We ran HSE06 on r2SCAN geometries on an H atom (neighbours Ga at 1.63 Å (which has 3 O), Zn at 1.84 Å (4 O); nearest O at 2.60 and 2.67 Å) at an O vacancy holding one H (charge +1; as H on metal; the missing O was bonded to 1 In, 1 Ga and 1 Zn; nearest metals Zn at 2.0 Å, Ga at 2.0 Å, In at 2.5 Å, Ga at 2.7 Å and Ga at 3.1 Å) in amorphous InGaZnO4 (a-InGaZnO4) (remark: such values missed their lab check, which had only other elements; a learned potential made the glass) and found that its C_Q (e²qQ/h) of ²H is 0.058 MHz and its asymmetry parameter η of the electric field gradient tensor is 0.48.